r²SCAN predicts that O at an interstitial site in low-density amorphous InGaZnO$_4$, ρ = 4.75 g cm⁻³ (charge 0, as a peroxide ion, with O bonded to Ga at 1.91 Å, Zn at 2.03 Å, and O bonded to Ga at 1.89 Å, Zn at 2.20 Å) (remark: a learned potential made the glass) has a r(O–O) of 1.468 angstrom, a highest harmonic frequency from a partial Hessian of the defect atoms only of 928 cm-1 and a mean q$_{Bader}$ of that O of -0.70 e.